1. Ru3Rh3Co [R3m], (11-20) surface, 4.0 Å film: r2SCAN meta-GGA (remark: doubtful) WF 4.33 eV
2. In5Sn [R32], (10-10) surface, 8.2 Å film: DFT (PBEsol) WF 3.95 eV
3. RuCo4Ni [Amm2], (110) surface, 5.3 Å film: r2SCAN meta-GGA WF 4.44 eV
4. cubic Ni1 Rh1 Zn2 [Fm-3m, No. 225], (110) surface, 8.2 Å thin film: DFT-LDA WF 5.01 eV
5. orthorhombic B1 Pt2 [Pnnm, No. 58], (010) surface, 11.2 Å thin film: r2SCAN+SOC WF 5.09 eV
6. monoclinic Ga1 Pt2 Zr2 [C2/c, No. 15], (010) surface, 5.6 Å thin film: vdW-DF2 WF 4.16 eV
7. rhombohedral Al2 Mo3 W3 [R32, No. 155], (10-10) surface, 8.1 Å thin film: r2SCAN meta-GGA WF 4.35 eV
8. tetragonal Ba3 Mg2 [P4/mmm, No. 123], (101) surface, 12.6 Å thin film: HSE06 hybrid DFT WF 2.65 eV
9. orthorhombic Al3 Pt1 [Pnma, No. 62], (100) surface, 10.2 Å thin film: r2SCAN meta-GGA WF 4.28 eV
10. trigonal Co3 Rh1 Ru2 [P3m1, No. 156], (11-20) surface, 6.6 Å thin film: r2SCAN meta-GGA (remark: doubtful) WF 4.43 eV
11. TaRu5Si4, (101) film, about 9 Å thick (on the ordered crystal's own axes), with Co for the outermost Ru: r2SCAN meta-GGA (remark: doubtful) WF 4.79 eV
12. cubic Mn1 Ta1 [Pm-3m, No. 221], (110) surface, 12.8 Å thin film: HSE06 hybrid DFT (remark: doubtful) WF 4.80 eV